Simulation summary

Ni1 Si2 Zr1 [Pmn21, No. 31] by SCAN → density of states within about 0.2 eV of the Fermi level 0.278 states/eV per atom
V8CN [P4/mmm] by r2SCAN → density of states within about 0.2 eV of the Fermi level 1.198 states/eV per atom
Al2 C2 Hf3 Ti1 [P3m1, No. 156], +1.5% (10-10) biaxial strain by r2SCAN → density of states within about 0.2 eV of the Fermi level 0.303 states/eV per atom, energy relative to the unstrained cell 7.229 meV/atom, mean in-plane stress, positive in tension 4.706 GPa
Nb2S3Se [P3m1] by LDA → density of states within about 0.2 eV of the Fermi level 0.885 states/eV per atom
Au1 Cu1 Hf4 [C2/m, No. 12], -3% (001) biaxial strain by PBEsol → density of states within about 0.2 eV of the Fermi level 0.480 states/eV per atom, energy relative to the unstrained cell 23.93 meV/atom, mean in-plane stress, positive in tension -6.862 GPa
Ba1 Nb1 Pt4 [F-43m, No. 216], same cell size and shape as BaZrPt4 by PBE → density of states within about 0.2 eV of the Fermi level 1.213 states/eV per atom
Cd1 Cu1 O2 [P4/nmm, No. 129] by LDA → density of states within about 0.2 eV of the Fermi level 0.332 states/eV per atom
Ti2VC2N [I4mm] by PBEsol → density of states within about 0.2 eV of the Fermi level 0.425 states/eV per atom
Bi2 P2 Te3 [R-3m, No. 166], same cell size and shape as Bi2P2Se3 by r2SCAN → density of states within about 0.2 eV of the Fermi level 0.484 states/eV per atom
Cd1 Se1 Sn1 Te1 [Cm, No. 8] by LDA → density of states within about 0.2 eV of the Fermi level 0.152 states/eV per atom
Ge1 Si3 Ta1 W3 [Pmm2, No. 25] by PBE+SOC → density of states within about 0.2 eV of the Fermi level 0.498 states/eV per atom
N2 Nb1 Ti1 [P4/mmm, No. 123], ε_biax = +2.4% in the (110) plane, all other strains zero by r2SCAN → density of states within about 0.2 eV of the Fermi level 0.503 states/eV per atom, energy relative to the unstrained cell 26.39 meV/atom, mean in-plane stress, positive in tension 16.50 GPa